Calculated properties

We ran r2SCAN+U on monoclinic Li$_{3}$Ni$_{2}$RuO$_{6}$ [C2, no. 5] and found that its energy of formation is -1.65 eV/atom.